Computed values

MnCoBi4 (P2/m) by PBE -> mean nearest-neighbour (NN) distance of bismuth for a coordination number of 4 2.831 Å
Sc2Pb4NbBiO12 (Pmm2) by r2SCAN -> mean nearest-neighbour (NN) distance of bismuth for a coordination number of 4 2.050 Å